Au3NbTe4 (space group P-43m), -3% biaxial strain in the (110) plane, other dimensions held; r2SCAN meta-GGA; static permittivity: 11.6
ordered RbNa0.5Li0.5S (space group #115); DFT (PBEsol); static permittivity: 10.3
FrRbTiCl6 (space group #216); r2SCAN meta-GGA; static permittivity: 7.0
Li2BeSnSe4 (space group #82); DFT (PBEsol); static permittivity: 8.9
Sc4S2TeSeH4 (space group #12); r2SCAN meta-GGA (remark: doubtful); static permittivity: 23.9
BaPbCdO2Cl2 (space group Cm); r2SCAN meta-GGA; static permittivity: 12.7
K2SrMgBi2 (space group #115); DFT (PBEsol) (remark: doubtful: two programs disagree under PBEsol); static permittivity: 16.1
CsLiSnBr4Cl2 (space group #5); DFT (PBEsol); static permittivity: 6.7
ordered SrSe0.75Te0.25 (space group #139), same cell size and shape as Ba4Se3Te; r2SCAN meta-GGA; static permittivity: 21.4
B2S3 (space group #36); DFT (PBEsol); static permittivity: 8.6
CdAl4P4S (space group #160); DFT (PBEsol); static permittivity: 10.4
NaRhS2 (space group P-3m1), +2% uniaxial strain along [11-20]; r2SCAN+D3(BJ)-ATM; static permittivity: 11.9